Simulation summary

r2SCAN ΔSCF on HSE06 geometries gives an In atom (bonded to 1 O at 2.07 Å and 2 P at 2.46 to 2.55 Å; 0.0 Å from the defect's centre; 0.9 Å into the InP from the interface) at an In dangling bond (backed by two P and one O) (charge +1; 0.9 Å into the InP from the interface) in a stack of Al2O3 on the In-terminated InP(001) surface (remark: atoms' shifts narrowly missed their lab check; one small model of the interface; includes a wider rearrangement of the stack) a XPS binding-energy shift of In 3d from the same atom's defect-free value of 0.90 eV.
LAK ΔSCF on r2SCAN geometries predicts that an In atom (neighbours O at 2.15, 2.18, 2.19 and 2.19 Å; H at 1.84 Å; nearest metal Zn at 2.86 Å; 1.84 Å from the defect) at an O vacancy holding one H (charge -1; as H on metal; the missing O was bonded to 4 In; nearest metals In at 1.7 Å, In at 2.4 Å, In at 2.4 Å, In at 2.8 Å and Zn at 3.4 Å) in amorphous In-Zn oxide (In:Zn = 5:1) (remark: not checked against measurements; a learned potential made the glass; metals trap two of the electrons, and in HSE06 such forms are almost never as stable as charge +1; without the cell's charged background, about 0.2 eV higher per unit of positive charge) has a ΔBE(In 3d) relative to the In mean in the defect-free film of -0.18 eV.
r2SCAN ΔSCF predicts that Ti on In's site next to interstitial O in bixbyite In2O3 (Ia-3) (charge -1, on the In site with 6 O at 2.13 to 2.23 Å, atom: In with 7 O at 2.14 to 2.32 Å, 2.2 Å from the defect) (remark: such values missed their lab check, which had only other elements) has a ΔEB(In 3d) relative to the same site in the perfect lattice of -0.50 eV, an In 3d BE shift referenced to the mean over In sites in the pristine host of -0.48 eV, an initial-state contribution to the In 3d core-level shift relative to the same site in the perfect crystal of -0.49 eV and a ΔEB(In 3d) due to final-state effects (vs. the same site in the pristine host) of -0.01 eV.
r2SCAN ΔSCF predicts that an In atom (neighbours O at 2.10, 2.11, 2.17, 2.27 and 2.35 Å; H at 1.89 Å; nearest metal Ga at 3.16 Å; 1.89 Å from the defect) at an O vacancy holding one H (charge +1; as H on metal; the missing O was bonded to 3 In and 1 Ga; nearest metals In at 2.2 Å, In at 2.2 Å, In at 2.2 Å, Ga at 2.3 Å and Ga at 4.0 Å) in amorphous In-Ga-O with In:Ga = 2:1 (remark: not checked against measurements; a learned potential made the glass; without the cell's charged background, about 0.2 eV higher per unit of positive charge) has a ΔBE(In 3d) relative to the In mean in the defect-free film of 0.03 eV.
r2SCAN ΔSCF gives an In atom (with a share of the trapped electrons; neighbours O at 2.08 and 2.13 Å; nearest metal Zn at 2.86 Å; 3.28 Å from the defect) at interstitial H (charge -1; as a hydroxyl; nearest metals Ga at 2.5 Å, Zn at 2.6 Å, Zn at 2.6 Å, Zn at 2.9 Å and Ga at 2.9 Å) in amorphous In-Ga-Zn oxide (In:Ga:Zn = 1:1:4) (remark: not checked against measurements; a learned potential made the glass; it may ionize in a larger cell; metals trap two of the electrons, and in HSE06 such forms are almost never as stable as charge +1; without the cell's charged background, about 0.2 eV higher per unit of positive charge) a ΔBE(In 3d) relative to the In mean in the defect-free film of -0.70 eV.
LAK ΔSCF on r2SCAN geometries predicts that an In atom (neighbours O at 2.16, 2.18, 2.21, 2.29, 2.39 and 2.60 Å; H at 1.84 Å; nearest metal In at 3.28 Å; 1.84 Å from the defect) at interstitial H (charge -1; as H on metal; nearest metals In at 1.8 Å, In at 2.1 Å, In at 2.3 Å, In at 2.8 Å and In at 3.5 Å) in amorphous In-Ga-O with In:Ga = 3:1 (remark: not checked against measurements; a learned potential made the glass; usually not the lowest form at this charge; without the cell's charged background, about 0.2 eV higher per unit of positive charge) has a ΔBE(In 3d) relative to the In mean in the defect-free film of 0.01 eV.
LAK ΔSCF on r2SCAN geometries predicts that an In atom (with a share of the trapped electrons; neighbours O at 2.18, 2.19, 2.29 and 2.58 Å; nearest metal Zn at 2.72 Å; 2.22 Å from the defect) at an O vacancy holding one H (charge -1; as H on metal; the missing O was bonded to 2 In and 2 Zn; nearest metals Zn at 1.9 Å, In at 2.2 Å, In at 2.3 Å, Zn at 2.3 Å and Zn at 3.0 Å) in amorphous multicomponent oxide with In, Ga and Zn cations in a mole ratio of 3:1:1 (remark: not checked against measurements; a learned potential made the glass; it may ionize in a larger cell; metals trap two of the electrons, and in HSE06 such forms are almost never as stable as charge +1; without the cell's charged background, about 0.2 eV higher per unit of positive charge) has a ΔBE(In 3d) relative to the In mean in the defect-free film of -0.64 eV.
r2SCAN ΔSCF gives an In atom (neighbours O at 2.01, 2.07, 2.12, 2.17 and 2.40 Å; nearest metal In at 2.93 Å; 2.29 Å from the defect) at an O vacancy (charge +2; the missing O was bonded to 3 In; nearest metals In at 2.3 Å, In at 2.3 Å, In at 2.4 Å, Zn at 3.1 Å and In at 3.6 Å) in amorphous In-Zn-O with In:Zn = 2:1 (remark: not checked against measurements; a learned potential made the glass; without the cell's charged background, about 0.2 eV higher per unit of positive charge) a ΔBE(In 3d) relative to the In mean in the defect-free film of 0.08 eV.
LAK ΔSCF on r2SCAN geometries predicts that a metal with a share of the trapped electrons at interstitial H (charge -1; with two electrons trapped on metals) in a-InGaZnO4 (low density, 4.75 g/cc) (remark: not checked against measurements; a learned potential made the glass; without the cell's charged background, about 0.2 eV higher per unit of positive charge; some sites may ionize in a larger cell; some sites include a lasting rearrangement of the glass; most sites are probably less stable than at charge +1) has a mean In 3d core-level binding-energy shift over 33 In sites (relative to the In mean in the defect-free film) of -0.54 eV, a lower end of the range of In 3d binding-energy shifts ΔEb at 33 In sites (zero at the In mean of the film without defects) of -1.47 eV, a highest indium 3d binding-energy shift among the 33 sites occupied by indium, with that element's mean in the defect-free film taken as zero of 0.08 eV and an average In 3d binding energy shift of the 18 In atoms coordinated by 3 O, with respect to the In average in the defect-free film of -0.52 eV.
r2SCAN ΔSCF predicts that an In atom (neighbours O at 2.07, 2.09, 2.13, 2.16 and 2.17 Å; nearest metal Zn at 3.21 Å; 2.67 Å from the defect) at interstitial H (charge +1; as a hydroxyl; nearest metals In at 2.7 Å, In at 2.7 Å, In at 2.9 Å, Zn at 3.1 Å and In at 3.1 Å) in amorphous multicomponent oxide with In, Ga and Zn cations in a mole ratio of 10:1:1 (remark: not checked against measurements; a learned potential made the glass; without the cell's charged background, about 0.2 eV higher per unit of positive charge) has a ΔBE(In 3d) relative to the In mean in the defect-free film of 0.07 eV.
HSE06 ΔSCF on r2SCAN geometries gives an In atom (with a share of the trapped electrons; neighbours O at 2.10, 2.10 and 2.38 Å; nearest metal Zn at 2.64 Å; 1.61 Å from the defect) at an O vacancy (charge 0; the missing O was bonded to 2 In and 2 Zn; nearest metals In at 1.6 Å, Zn at 1.8 Å, In at 2.3 Å, Zn at 2.5 Å and Zn at 3.4 Å) in amorphous multicomponent oxide with In, Ga and Zn cations in a mole ratio of 2:1:3 (remark: not checked against measurements; a learned potential made the glass) a ΔBE(In 3d) relative to the In mean in the defect-free film of -0.28 eV.
LAK ΔSCF on r2SCAN geometries predicts that the nearest metal to an H on metal at interstitial H (charge -1) in amorphous In-Ga-Zn oxide (In:Ga:Zn = 1:3:2) (remark: not checked against measurements; a learned potential made the glass; without the cell's charged background, about 0.2 eV higher per unit of positive charge; some sites include a lasting rearrangement of the glass; most sites probably have a lower form) has a lower end of the range of In 3d binding-energy shifts ΔEb at 5 In sites (zero at the In mean of the film without defects) of -0.57 eV and a highest indium 3d binding-energy shift among the 5 sites occupied by indium, with that element's mean in the defect-free film taken as zero of 0.21 eV.
HSE06 ΔSCF on r2SCAN geometries predicts that the metal atom (of those within 4 Å) whose 1s level changes most at an O vacancy (charge +2) in amorphous In-Ga-Zn oxide (In:Ga:Zn = 1:1:2) (remark: not checked against measurements; a learned potential made the glass; without the cell's charged background, about 0.2 eV higher per unit of positive charge; most sites include a lasting rearrangement of the glass) has a mean In 3d core-level binding-energy shift over 7 In sites (relative to the In mean in the defect-free film) of 0.29 eV, a lower end of the range of In 3d binding-energy shifts ΔEb at 7 In sites (zero at the In mean of the film without defects) of -0.45 eV and a highest indium 3d binding-energy shift among the 7 sites occupied by indium, with that element's mean in the defect-free film taken as zero of 0.94 eV.
HSE06 ΔSCF on r2SCAN geometries predicts that an In atom (neighbours O at 2.01, 2.06, 2.08, 2.16 and 2.58 Å; nearest metal Zn at 2.79 Å) in amorphous multicomponent oxide with In, Ga and Zn cations in a mole ratio of 2:3:1 (defect-free, melt-quenched sample 8) (remark: not checked against measurements; a learned potential made the glass) has a ΔBE(In 3d) relative to the In mean in the defect-free film of -0.07 eV.
HSE06 ΔSCF on r2SCAN geometries gives an In atom (with a share of the trapped electrons; neighbours O at 2.08, 2.15, 2.37 and 2.37 Å; nearest metal In at 2.86 Å; 4.79 Å from the defect) at interstitial H (charge -1; as a hydroxyl; nearest metals Ga at 2.5 Å, Ga at 2.5 Å, Ga at 2.5 Å, Ga at 2.6 Å and In at 2.8 Å) in amorphous In-Ga-O with In:Ga = 1:2 (remark: not checked against measurements; a learned potential made the glass; metals trap two of the electrons, and in HSE06 such forms are almost never as stable as charge +1; includes a lasting rearrangement of the glass; without the cell's charged background, about 0.2 eV higher per unit of positive charge) a ΔBE(In 3d) relative to the In mean in the defect-free film of -0.44 eV.
LAK ΔSCF on r2SCAN geometries predicts that an In atom (with a share of the trapped electrons; neighbours O at 2.13, 2.18 and 2.29 Å; nearest metal Zn at 2.63 Å; 2.85 Å from the defect) at interstitial H (charge -1; as a hydroxyl; nearest metals Ga at 2.3 Å, Zn at 2.4 Å, In at 2.7 Å, Zn at 2.8 Å and In at 2.9 Å) in amorphous In-Ga-Zn oxide (In:Ga:Zn = 5:1:3) (remark: not checked against measurements; a learned potential made the glass; it may ionize in a larger cell; metals trap two of the electrons, and in HSE06 such forms are almost never as stable as charge +1; includes a lasting rearrangement of the glass; without the cell's charged background, about 0.2 eV higher per unit of positive charge) has a ΔBE(In 3d) relative to the In mean in the defect-free film of -0.77 eV.
LAK ΔSCF on r2SCAN geometries gives an In atom (neighbours O at 2.04, 2.09, 2.11, 2.21 and 2.38 Å; nearest metal Zn at 3.13 Å; 2.57 Å from the defect) at interstitial H (charge +1; as a hydroxyl; nearest metals In at 2.6 Å, In at 2.7 Å, In at 2.7 Å, In at 3.0 Å and In at 3.1 Å) in amorphous In-Ga-Zn oxide (In:Ga:Zn = 4:1:1) (remark: not checked against measurements; a learned potential made the glass; without the cell's charged background, about 0.2 eV higher per unit of positive charge) a ΔBE(In 3d) relative to the In mean in the defect-free film of 0.36 eV.
r2SCAN ΔSCF on HSE06 geometries gives an In atom (bonded to 5 O at 2.08 to 2.20 Å; 3.4 Å from the defect's centre; 6.4 Å into the amorphous InGaZnO4 from the other interface) at an O vacancy with added 2 H (charge +4; 6.0 Å into the amorphous InGaZnO4 from the interface) in a stack of amorphous SiO2/amorphous InGaZnO4 heterostructure (remark: atoms' shifts narrowly missed their lab check; one small model of the interface; includes a wider rearrangement of the stack; an unsure alignment; the passivant doesn't stay bonded at the defect) a XPS binding-energy shift of In 3d from the same atom's defect-free value of 0.87 eV.
LAK ΔSCF on r2SCAN geometries predicts that an In atom (neighbours O at 2.03, 2.13, 2.22, 2.26, 2.41 and 2.41 Å; nearest metal Ga at 3.00 Å) in amorphous multicomponent oxide with In, Ga and Zn cations in a mole ratio of 1:4:1 (defect-free, melt-quenched sample 4) (remark: not checked against measurements; a learned potential made the glass) has a ΔBE(In 3d) relative to the In mean in the defect-free film of 0.42 eV.
LAK ΔSCF on r2SCAN geometries gives an In atom (with a share of the trapped electrons; neighbours O at 2.14, 2.18, 2.20 and 2.51 Å; nearest metal Ga at 2.67 Å; 1.65 Å from the defect) at an O vacancy (charge 0; the missing O was bonded to 1 In and 2 Ga; nearest metals Ga at 1.5 Å, In at 1.6 Å, Ga at 2.6 Å, Ga at 3.3 Å and In at 3.4 Å) in amorphous In-Ga-O with In:Ga = 1:1 (remark: not checked against measurements; a learned potential made the glass) a ΔBE(In 3d) relative to the In mean in the defect-free film of -0.01 eV.
r2SCAN ΔSCF predicts that the nearest metal to an H on metal at interstitial H (charge -1) in amorphous multicomponent oxide with In, Ga and Zn cations in a mole ratio of 5:1:6 (remark: not checked against measurements; a learned potential made the glass; without the cell's charged background, about 0.2 eV higher per unit of positive charge; some sites include a lasting rearrangement of the glass; most sites probably have a lower form) has a mean In 3d core-level binding-energy shift over 9 In sites (relative to the In mean in the defect-free film) of -0.14 eV, a lower end of the range of In 3d binding-energy shifts ΔEb at 9 In sites (zero at the In mean of the film without defects) of -0.53 eV, a highest indium 3d binding-energy shift among the 9 sites occupied by indium, with that element's mean in the defect-free film taken as zero of 0.16 eV, a mean Zn 2p core-level binding-energy shift over 18 Zn sites (relative to the Zn mean in the defect-free film) of 0.12 eV, a lower end of the range of Zn 2p binding-energy shifts ΔEb at 18 Zn sites (zero at the Zn mean of the film without defects) of -0.30 eV and a highest zinc 2p binding-energy shift among the 18 sites occupied by zinc, with that element's mean in the defect-free film taken as zero of 0.74 eV.
LAK ΔSCF on r2SCAN geometries predicts that an In atom (neighbours O at 2.06, 2.10, 2.14, 2.14 and 2.18 Å; nearest metal Zn at 3.01 Å) in amorphous multicomponent oxide with In, Ga and Zn cations in a mole ratio of 1:3:6 (defect-free, melt-quenched sample 7) (remark: not checked against measurements; a learned potential made the glass) has a ΔBE(In 3d) relative to the In mean in the defect-free film of 0.03 eV.
LAK ΔSCF on r2SCAN geometries gives an In atom (with a share of the trapped electrons; neighbours O at 2.16, 2.16, 2.22 and 2.35 Å; nearest metal Ga at 2.66 Å; 5.17 Å from the defect) at interstitial H (charge -1; as a hydroxyl; nearest metals Ga at 2.5 Å, In at 2.7 Å, Ga at 2.7 Å, Ga at 2.9 Å and Ga at 2.9 Å) in amorphous In-Ga-O with In:Ga = 1:5 (remark: not checked against measurements; a learned potential made the glass; metals trap two of the electrons, and in HSE06 such forms are almost never as stable as charge +1; without the cell's charged background, about 0.2 eV higher per unit of positive charge) a ΔBE(In 3d) relative to the In mean in the defect-free film of -0.34 eV.
HSE06 ΔSCF on r2SCAN geometries predicts that the nearest metal to an H on metal at an O vacancy holding two H (charge 0) in amorphous multicomponent oxide with In, Ga and Zn cations in a mole ratio of 2:1:1 (remark: not checked against measurements; a learned potential made the glass; some sites include a lasting rearrangement of the glass) has a highest indium 3d binding-energy shift among the 8 sites occupied by indium, with that element's mean in the defect-free film taken as zero of 0.68 eV, a 1σ spread of the In 3d core-level binding-energy shift over 8 sites where that atom is In of 0.23 eV, a mean core-level binding-energy shift ΔEB of In 3d (5 sites bonded to 4 O and 1 H, zero at the In average of the defect-free film) of 0.29 eV and a mean core-level binding-energy shift ΔEB of In 3d (3 sites bonded to 5 O and 1 H, zero at the In average of the defect-free film) of 0.09 eV.